How well do first-principles methods describe SrZnSi (P63/mmc)?

Density
- calculated, PBE: 4.15 g/cm³
- calculated, HSE06: 4.16 g/cm³
- calculated, r2SCAN+rVV10: 4.26 g/cm³
- calculated, PBEsol: 4.338 g/cm³
- calculated, r²SCAN: 4.21 g/cm³
- lab: 4.13 g/cm³ (Ni2In type, direct density measurement)

Lattice constant a
- calculated, r²SCAN: 4.271 Å
- calculated, PBEsol: 4.237 Å
- lab: 4.3 Å (Ni2In type, X-ray diffraction)

Lattice constant c
- calculated, PBEsol: 8.917 Å
- calculated, r²SCAN: 9.039 Å
- lab: 9.02 Å (Ni2In type, X-ray diffraction)